First-principles data

LDA run on CoAuCuSn3 in P-3m1 finished: density of states within about 0.4 eV of the Fermi energy = 0.520 states/eV per atom